Formula & Method & Length of the breaking Rh-C bond in the transition state [Å] & Imaginary frequency of the transition state (magnitude, rigid slab) [cm^-1] & q_Bader(ads) at the TS [e] & Change in forward activation energy on including zero-point energy [eV] \\
\hline
reaction Rh(Cp)* → Rh* + (Cp)* on Rh(211) & rev-vdW-DF2 & 2.90 & 53 & -0.15 & -0.02 \\